## BaTiO₃(001) thin-film capacitor (polar tetragonal P4mm phase) with O-terminated RuO₂(110) electrodes at zero bias (short circuit), 11 cation planes thick, ending in TiO2, rutile RuO2 strained to fit the film, abrupt single-domain model, polarity named as it started, at the interface that the polarization points toward
r2SCAN+rVV10 results
remark: not checked against measurements; the film didn't stay uniform, so its phase and any polarization are only the starting ones
areal density of contacts from the film's Ti to the electrode's Ru: 15.3 per nm²
shortest length of contacts from the film's Ti to the electrode's Ru: 2.99 Å
mean length of contacts from the film's Ti to the electrode's Ru: 3.31 Å